{"formula": "CaF2 (110) with a LaZn (110) overlayer, lattice match 2", "xc": "r2SCAN+rVV10", "remark": "this method failed a lab check: work of separation", "W_sep [J/m^2]": 1.07}
{"formula": "CuCl (110) with a GeSb2Te4 (0001) overlayer", "xc": "r2SCAN+rVV10", "W_sep [J/m^2]": 0.195, "minimum distance across the interface d_min [Å]": 2.49, "interfacial dipole [eV]": -0.485}
{"formula": "interface of InAlP (In fraction 0.5625) with AlAsP (P fraction 0.5), (110) orientation, at the in-plane lattice constant of GaAs", "xc": "HSE06+SOC", "ΔEc (AlAs0.5P0.5 relative to In0.5625Al0.4375P) [eV]": -0.158, "ΔEv (In0.5625Al0.4375P relative to AlAs0.5P0.5) [eV]": 0.0533, "computed band gap of In0.5625Al0.4375P [eV]": 2.10, "computed band gap of AlAs0.5P0.5 [eV]": 2.00}
{"formula": "PtO2/BiTeCl bilayer", "xc": "r2SCAN+rVV10", "adhesion energy [meV/Å^2]": 12.2, "interlayer distance d [Å]": 2.88}